When IrSi2 in Fm-3m (+2.4% uniaxial strain along [001], other dimensions held) is calculated with rSCAN, the theoretical band gap is 0.00 eV.
We ran DFT-PBEsol on NiCdBi8 in C222 and found that its density is 10.73 g/cm³, its mean distance to the nearest neighbour is 2.843 Å, its lattice constant a is 6.674 Å, its lattice constant b is 12.54 Å, its lattice constant c is 6.818 Å and its mean distance from the Bi site to its first shell of neighbours is 2.824 Å.
When PtCuAsS2 in Cmc21 is calculated with DFT-PBEsol (remark: doubtful), the density of states within about 0.2 eV of the Fermi level is 0.097 states/eV per atom.
We ran PBE+D3(BJ) on ZrSeTe in P-6m2 and found that its formation energy is -0.97 eV per atom.
We ran PBE0 on TiSi3O8 in C2/m and found that its theoretical smallest direct gap is 4.313 eV.
When BaScInSi2 in Cmmm is calculated with DFT (r2SCAN), the density of states within about 0.2 eV of the Fermi level is 0.458 states/eV per atom.
When In3GaSe4 in P3m1 (+1.5% strain along [1-100], no Poisson relaxation) is calculated with PBE+D3(BJ) (remark: doubtful: the gap is so narrow that the bands may be inverted), the hole mass (harmonic mean over directions) is 0.091 m_e.
We ran DFT-PBE on Ge5Si3 in P3m1 (ε_biax = +0.5% in the (0001) plane) and found that its strain normal to the (0001) plane is -0.145 %.
We ran DFT (LDA) on GaSb in Pm-3m and found that its theoretical band gap is 0.00 eV. As measured, GaSb (phase not stated) has a band gap of 0.7 eV (direct, Γ15v-Γ1c transition).
When GaHF2 in P4/mmm (with the lattice vectors of ScHF2) is calculated with PBE0, the theoretical band gap is 1.77 eV.
When PtIrGeSi in Pm is calculated with WC, the density of states within about 0.2 eV of the Fermi level is 0.153 states/eV per atom.
We ran DFT-PBEsol on Ti3Nb2Ru5 in P2/m (uniaxial strain ∥ [100]: +1.6%) and found that its volume is 14.7 Å³ per atom.
When HfNb2CN2 in P3m1 (+1% biaxial strain in the (11-20) plane) is calculated with PET-OMat-S (machine-learned potential), the energy relative to the unstrained cell is 3.419 meV/atom and the mean in-plane stress, positive in tension is 4.661 GPa.
When BaMg2P2 in P-3m1 (+1.2% biaxial strain in the (10-10) plane) is calculated with DFT-PBE, the lowest optical phonon at the zone centre (negative if imaginary) is 93.35 cm⁻¹ and the mean electronic relative permittivity is 8.388.
When InGaAlP3 in Cm is calculated with DFT (r2SCAN) (remark: doubtful), the mean electron effective mass is 0.36 electron masses.
We ran PET-OMat-S (machine-learned potential) on Al5Sb4Bi in R3m and found that its bulk modulus is 46 GPa.
When TiNbAlC in P-3m1 (uniaxial strain ∥ [1-100]: -1.2%) is calculated with DFT-PBE, the volume is 14.3 Å³ per atom.
We ran GFN1-xTB (tight binding) on Mo3ReS8 in Imm2 (ε_biax = -1% in the (010) plane) (remark: doubtful: it relaxed to a cell whose proportions differ from the given one's by over 8%) and found that its volume is 17.4 Å³ per atom.
When cubic K2ReBr6 (under biaxial strain of +2% in the (111) plane, other dimensions fixed) is calculated with MACE-MPA-0 (machine-learned potential) (remark: not the ground state), the energy relative to the unstrained cell is 1.949 meV/atom and the mean in-plane stress, positive in tension is 0.440 GPa.
When Mg3B2Se6 in Pnnm is calculated with DFT-PBE, the volume is 22.0 Å³ per atom.
When BaScNiF7 in C2/c is calculated with PBE+U, the lattice constant a is 9.624 Å, the lattice constant b is 9.627 Å, the lattice constant c is 7.756 Å and the β of the conventional cell is 126.9 °.
When LiFeZrO4 in Imma is calculated with PBE+U, the lattice constant a is 6.039 Å, the lattice constant b is 6.415 Å and the lattice constant c is 8.732 Å.
When GeZnO2 in Pmn21 is calculated with DFT-PBE, the volume is 13.7 Å³ per atom.
When MnCo in P-6m2 is calculated with DFT-PBEsol, the volume is 10.0 Å³ per atom.